Compound, Symmetry, Theory, Remark, Maximum zone-center phonon frequency (no LO-TO splitting) [cm-1]
Sr2N2H, "C2/c, no. 15", DFT-HSE06, without LO-TO splitting, 1308